DFT results

When hydrogen interstitial (H_i) in amorphous In-Ga oxide with In:Ga = 3:1 (180-atom cell, configuration 7, Fermi energy at the conduction band edge, ½H₂ reference) is calculated with DD-PBE0 (remark: a learned potential made the glass; the activation energy is too high, to judge by measurements), the ΔEf(min) + ΔEm(long-range) for charge state +1 is 0.28 eV.